Calculated properties

Compound; Case; Functional; Remark; Result
clean m-HfO2(-111); Al atom (bonded to 3 C, and to O of the surface) of intact adsorbed AlEt3, θ = 0.76 nm⁻²; r²SCAN ΔSCF on r²SCAN+rVV10 geometries; "its lab check passed, but had no case like this; its calibration, in a metal, may not carry over"; core-level Al 2p3/2 binding energy (from the vacuum level of the adsorbate-free surface, calibrated to one measured line) 77.38 eV
methylated amorphous SiO2 with 2.8 Si-CH3/nm² and 1.4 OH/nm² (model of SiOCH); "reaction [C2H3O2]* + MoCl5 → Cl* + [C2H3O2]MoCl4 at a full inhibitor layer of acetic acid (bound by AcOH + OH* → C2H3O2* + H2O; 0.7 per nm²), in-plane cell area 1.45 nm²"; rev-vdW-DF2//r²SCAN+rVV10; "not checked against measurements; one patch of a glass that a learned potential made; the slab may have a lower form"; "reaction energy (from the separated reactants to the adsorbed products) -0.13 eV; reaction energy (from the separated reactants to the separated products) -0.13 eV"
amorphous InGaZnO4 (cooled at 3 K/ps); "O atom (neighbours Ga at 1.81 Å (which has 4 O), Zn at 1.90 Å (4 O), In at 2.08 Å (4 O); 2.91 Å from the defect) at interstitial H (charge -1; as H on metal; nearest metals In at 1.8 Å, Ga at 2.7 Å, Zn at 2.9 Å, Ga at 2.9 Å and In at 2.9 Å)"; r²SCAN ΔSCF; "not checked against measurements; a learned potential made the glass; usually not the lowest form at this charge; includes a lasting rearrangement of the glass; without the cell's charged background, about 0.2 eV higher per unit of positive charge"; core-level O 1s binding-energy shift (relative to its element's mean in the defect-free film) 0.12 eV
elementary step Ru(OH)* + * → Ru* + OH* on Ru(10-15); -; harmonic transition-state theory on rev-vdW-DF2; this method missed its lab check on barriers; "log10 of the forward rate constant in s⁻¹ (200 °C) 7.4; log10 of the forward rate constant in s⁻¹ (300 °C) 8.4; log10 of the forward rate constant in s⁻¹ (400 °C) 9.2; log10 of the backward rate constant in s⁻¹ (300 °C, per site at unit coverages) 7.5"